Computed values

According to PBE, orthorhombic PtSi [Pnma] (-3% biaxial strain in the (001) plane) has an electronic density of states near the Fermi level (within about 0.2 eV) of 0.256 states/eV per atom.